Q: What does CCSD(T)//ωB97X-D3(BJ) give for the gas-phase dissociation AlCl2(SMe) → AlCl(SMe) + Cl (remark: not checked against measurements)?
A: The bond dissociation energy at 0 K is 5.01 eV.

Task: estimate the RPBE//rev-vdW-DF2 result for the reaction Mo(acac)3(g) + 3/2 Si2H6(g) → Mo(s) + 3 SiH3OC(CH3)(CHC(CH3)(O))(g) (acac: acetylacetonate) (remark: this method missed its lab check, putting depositions too far uphill).
Answer: electronic reaction energy 0.12 eV, reaction free energy with each gas at 1 bar (200 °C) -0.29 eV, reaction free energy with each gas at 1 bar (300 °C) -0.39 eV and reaction free energy with each gas at 1 bar (400 °C) -0.49 eV

Task: estimate the HSE06-D3//r2SCAN+rVV10 result for chlorotrimethylsilane on the bare GaN(10-10) surface (coverage 1.01 per nm², reacted: split into SiC2H6Cl (on Ga and N) and CH3 (on Ga), 1 Si-C bond opened) (remark: not checked against measurements; other products may be lower).
Answer: reactive adsorption energy from the gas (negative if exothermic) -2.97 eV

Q: What does harmonic transition-state theory on optB88-vdW//rev-vdW-DF2 give for the reaction Rh(CH2CHCH2)* + O* → Rh(CH2CHCH)* + OH* on Rh(211) (remark: the same calculation in rev-vdW-DF2 missed its lab check on barriers)?
A: The log10 of the forward rate constant in s⁻¹ (200 °C, per site at unit coverages) is 0.4, the log10 of the forward rate constant in s⁻¹ (300 °C, per site at unit coverages) is 2.5, the log10 of the forward rate constant in s⁻¹ (400 °C, per site at unit coverages) is 4.0 and the log10 of the backward rate constant in s⁻¹ (300 °C, per site at unit coverages) is 1.5.

Q: What does r2SCAN+rVV10 give for wurtzite GaN with 4.17% Mg and 4.17% Zr on the cation sublattice (0 GPa, Ga44Mg2Zr2N48 quasirandom supercell, single configuration)?
A: The mean Bader charge of Ga is 1.66 e, the mean Bader charge of Mg is 1.70 e, the mean Bader charge of Zr is 2.31 e and the mean Bader charge of N is -1.69 e.

Task: estimate the r2SCAN+rVV10 result for a surface Al atom (bonded to 3 O, and to F of the adsorbate; 0.3 Å above the adsorbate-free surface's top heavy atom) beside intact adsorbed XeF2 on clean α-Al2O3(0001) surface (surface coverage 0.73 nm⁻²) (remark: at best metastable, as a reacted form is lower).
Answer: shortest bond length Al-O 1.71 Å, longest bond length Al-O 1.74 Å and bond length Al-F (to the adsorbate) 1.79 Å

Q: What does r2SCAN on r2SCAN+rVV10 geometries give for the reaction P-O + HCl → P-Cl + H-O of one molecule with one P-O bond in Si32P4O74 model of phosphosilicate glass with one phosphorus atom per eight silicon atoms (one typical scissile bond of 1.57 Å, first coordination shell of the attacked P: 4 O, of the leaving O: 1 P and 1 Si subtending 122°) (remark: not checked against measurements; the glass is a bond-switching model)?
A: The energy of the molecule beside the bond before it reacts (relative to the free gas and the empty glass) is -0.20 eV.

Task: estimate the LAK on r2SCAN geometries result for a Zn atom (neighbours O at 2.05, 2.11, 2.13, 2.13 and 2.15 Å; nearest metal In at 2.92 Å; 2.95 Å from the defect) at interstitial H (charge +1; as a hydroxyl; nearest metals Zn at 2.7 Å, In at 2.7 Å, In at 2.9 Å, Zn at 3.0 Å and In at 3.2 Å) in amorphous In-Zn oxide (In:Zn = 2:1) (remark: such values missed their lab check; a learned potential made the glass).
Answer: quadrupole coupling C_Q of ⁶⁷Zn 16.4 MHz and field-gradient asymmetry η 0.32

Q: What does HSE06 give for m-phase Hf0.5Zr0.5O2 (P21/c) with a tin content of 6.25% of all cations (0 GPa, Hf15Zr15Sn2O64 quasirandom supercell, single configuration) (remark: not checked against measurements)?
A: The mean optical permittivity is 4.38.

Q: What does r2SCAN give for wurtzite AlN with Hf on 6.25% of the cation sites and compensating vacancies on 2.08% of the cation sites (stress-free, one quasi-random Al44Hf3N48 cell) (remark: not checked against measurements)?
A: The lattice constant a is 3.142 Å and the lattice constant c is 5.003 Å.

Task: estimate the HSE06-D3(BJ)//r2SCAN+rVV10 result for the reaction Hf* + 4 F* + 3 SiCl4(g) → Hf vacancy + HfFCl3(g) + 3 SiFCl3(g) at a top Hf atom (originally bonded to 5 F and 1 O) on amorphous HfO2 with 6.7 F per nm² (1.19 nm² cell) (remark: r2SCAN+rVV10 missed its lab check on which materials etch; one patch of a glass that a learned potential made; the surface is metastable, as it has a lower form).
Answer: overall reaction energy per atom removed 3.05 eV

Q: What does HSE06 on r2SCAN geometries give for a Zn atom (neighbours O at 1.94, 1.97, 1.97 and 2.04 Å; nearest metal Zn at 2.97 Å; 2.79 Å from the defect) at interstitial H (charge 0; as H on metal; nearest metals Zn at 1.8 Å, Zn at 1.9 Å, Zn at 2.2 Å, Zn at 2.6 Å and Zn at 2.8 Å) in amorphous oxide of Ga and Zn in the atomic ratio 1:1 (remark: a learned potential made the glass; the structure isn't a minimum in HSE06; the isotropic part lacks core polarization; this form is never the stable one in HSE06)?
A: The isotropic ⁶⁷Zn hyperfine coupling is -5.5 MHz, the principal ⁶⁷Zn hyperfine value (smallest in size) is -5.2 MHz, the principal ⁶⁷Zn hyperfine value (middle in size) is -5.5 MHz and the principal ⁶⁷Zn hyperfine value (largest in size) is -5.8 MHz.

Task: estimate the ωB97M-V/SMD//B3LYP-D4 with no outer waters result for the [Ti(C7H5O2)(OH)3(H2O)2] species in an aqueous medium (distorted octahedral, singlet, ligand bound by 1 carboxyl O; ligand, in any protonation state: benzoate).
Answer: Wiberg bond order from Ti to the ligand's carboxyl O 0.47, lowest Wiberg bond order from Ti to hydroxide 0.93, highest Wiberg bond order from Ti to hydroxide 1.01, lowest Wiberg bond order from Ti to water 0.21 and highest Wiberg bond order from Ti to water 0.29

Task: estimate the r2SCAN on HSE06 geometries result for a pair made of C-site B and C-site B in 4H-SiC (space group P63mc, #186) (4H polytype, charge -1, spin 1/2, on the quasi-cubic site of C and the quasi-cubic site of C, about Cs symmetry, nucleus: Si with 2 C at 1.87 to 1.88 Å and 2 B at 1.96 Å, 1.96 Å from the atom with the most spin) (remark: the isotropic part lacks core polarization).
Answer: isotropic ²⁹Si hyperfine coupling a 13.3 MHz and axial ²⁹Si hyperfine coupling b (A∥ = a + 2b) -23.0 MHz

Task: estimate the r2SCAN+rVV10 result for ferroelectric orthorhombic (Pca2_1) Hf0.5Zr0.5O2(111) sandwiched between short-circuited Si-terminated CoSi2(111) electrodes (6 cation planes thick, ordered alloy, fluorite-type CoSi2 strained to fit the film, abrupt single-domain model, polarization counted from cubic fluorite, at the interface that the polarization points toward) (remark: not checked against measurements).
Answer: areal density of contacts from the film's Hf to the electrode's Si 8.8 per nm², shortest length of contacts from the film's Hf to the electrode's Si 3.06 Å, mean length of contacts from the film's Hf to the electrode's Si 3.15 Å, areal density of contacts from the film's Hf to the electrode's Co 4.4 per nm², shortest length of contacts from the film's Hf to the electrode's Co 3.13 Å and mean length of contacts from the film's Hf to the electrode's Co 3.32 Å

Task: estimate the PBEsol on HSE06 geometries result for a pair made of Si-site B and an O-site vacancy in alpha-quartz SiO2 (charge 0, spin 1/2, about C1 symmetry, nucleus: Si with 3 O at 1.62 to 1.63 Å, with the most spin) (remark: the isotropic part lacks core polarization).
Answer: isotropic ²⁹Si hyperfine coupling a -1137 MHz and axial ²⁹Si hyperfine coupling b (A∥ = a + 2b) -53.9 MHz

Task: estimate the B2GP-PLYP-D3(BJ)//ωB97X-D3(BJ) result for gaseous SiH3CH2SiH2Me (name: 1,3-disilabutane).
Answer: vertical ionization energy 10.68 eV and adiabatic ionization energy 9.59 eV

Q: What does r2SCAN give for Sb-site H in GaSb (relaxed off-site H, interstitial–vacancy-like configuration, defect charge -2) (remark: rough, as an atom is too loosely held to be harmonic)?
A: The on-site force constant of H (softest direction) is 0.8 eV/Å², the on-site force constant of H (intermediate direction) is 1.7 eV/Å² and the on-site force constant of H (stiffest direction) is 10.0 eV/Å².

Task: estimate the ωB97M-V//ωB97X-D3(BJ) result for the gas-phase dissociative ionization e⁻ + MoCl5(SMe2) → MoCl4(SMe2)⁺ + Cl + 2 e⁻ (remark: not checked against measurements).
Answer: thermochemical threshold energy at 0 K 9.93 eV

Q: What does ωB97M-V//ωB97X-D3(BJ) give for the initial complex of HfF4 with AlH(CH3)2 on the gas-phase ligand-exchange pathway to HfHF3 + Al(CH3)2F (S = 0) (remark: not checked against measurements)?
A: The enthalpy at 298 K relative to the separated reactants is -90.6 kJ/mol.

Task: estimate the rev-vdW-DF2//r2SCAN+rVV10 result for the ligand transfer F* + Hhfac → hfac* + HF, which hands hfac to a top Zn atom (originally bonded to 5 F) on ZnF2 (110) (surface unit cell of 1.65 nm²) (remark: not checked against measurements; the product has a lower form).
Answer: reaction energy (from the separated reactants to the separated products) 0.11 eV

Q: What does rev-vdW-DF2 give for the reaction Ir(MeCp)(chd)* → Ir(cyclo[CH2CHCHCHCHCH])(MeCp)* + H* on Ir(111) precovered with 7.4 O per nm² (1.61 nm² cell, chd: 1,3-cyclohexadiene) (remark: this method missed its lab check on clean surfaces' barriers; any barrier to entering the layer is left out)?
A: The energy of the transition state relative to the gas-phase reactant is -0.78 eV.

Q: What does r2SCAN+rVV10 give for Cl on S's site beside a vacancy of S across the layer in free-standing monolayer 2H-MoS2 (remark: not checked against measurements)?
A: The formation energy when neutral (from Cl2 gas and α-S) is 3.37 eV.

Task: estimate the ωB97M-V//ωB97X-D3(BJ) result for the gas-phase DEA reaction GeCl3(NiPr2) + e⁻ → GeCl2(NiPr2)⁻ + Cl (remark: not checked against measurements).
Answer: thermochemical threshold energy at 0 K 0.71 eV

Task: estimate the rev-vdW-DF2 on r2SCAN+rVV10 geometries result for single Cu atom on freestanding pristine monolayer 1H-WSe2 (remark: not checked against measurements).
Answer: barrier to pass through the sheet from where it lands 2.35 eV

Task: estimate the transition-state theory on rev-vdW-DF2//r2SCAN+rVV10 result for the reaction NH3(g) → NH2* + H* (dissociative adsorption) at neighbouring atoms of two dimers in one row (bare Ge and bare Ge) on clean Ge(001)-(2×1) surface (surface cell area 2.56 nm²) (remark: r2SCAN+rVV10 missed its lab check on barriers).
Answer: log10 of the rate of crossing the barrier in s⁻¹ (from the gas at 1 Torr, per free site, 300 °C) 0.1, log10 of the rate of crossing the barrier in s⁻¹ (from the gas at 1 Torr, per free site, 400 °C) 0.4, log10 of the rate of crossing the barrier in s⁻¹ (from the gas at 1 Torr, per free site, 500 °C) 0.6, log10 of the rate constant of crossing the barrier in s⁻¹ (from the adsorbed state, 300 °C) 2.6, log10 of the rate constant of crossing the barrier in s⁻¹ (from the adsorbed state, 400 °C) 4.0 and log10 of the rate constant of crossing the barrier in s⁻¹ (from the adsorbed state, 500 °C) 5.0

Q: What does r2SCAN+rVV10 give for tetragonal (P42/nmc) Hf0.5Zr0.5O2:Ba with Ba at a cation-site fraction of 3.12% and compensating V_O at an O-site fraction of 1.56% (epitaxially strained to the (111) plane of the polar phase at +1% biaxial strain, in its own lowest-energy orientation, single Zr16Hf15BaO63 SQS) (remark: the tetragonal cell is distorted, and is tetragonal only on average)?
A: The volume per cation site is 34.04 Å³ and the mean in-plane stress (positive if tensile) is 3.0 GPa.

Q: What does scalar-relativistic r2SCAN give for a free pair of neutral xenon and tungsten atoms (zero of energy at infinitely separated atoms, lowest electronic state obtained) (remark: not checked against measurements; lacks spin-orbit coupling, which matters here)?
A: The interaction energy (3.25 Å apart) is -0.014 eV.

Q: What does ωB97X-D3(BJ) give for gaseous GeEt2Cl2 (name: dichlorodiethylgermane)?
A: The zero-point energy is 3.683 eV.

Task: estimate the B2GP-PLYP-D3(BJ)//ωB97X-D3(BJ) result for the gas-phase dissociative electron attachment e⁻ + GeMe3(CH2Ph) → GeMe3⁻ + CH2Ph (remark: not checked against measurements; spin-contaminated).
Answer: thermochemical threshold energy at 0 K 1.99 eV

Q: What does HSE06 on r2SCAN+rVV10 geometries give for tetragonal ZrO2 (P42/nmc) doped with nitrogen on 3.12% of the anion sites, charge-balanced by oxygen vacancies on 1.56% of the O sites (coherent with the polar phase's (001) plane at -2% biaxial strain, in its own energetically preferred orientation, Zr32O61N2 simulation cell) (remark: not checked against measurements)?
A: The calculated band gap (counting any defect levels) is 4.9 eV.

Q: What does HSE06 at r2SCAN's lattice give for O-site F in ZnO (charge +1, C3v symmetry, atom: the defect's F, with 4 Zn as neighbours)?
A: The single-atom (Einstein) wavenumber (stiffest axis, with all other atoms held) is 253 cm-1.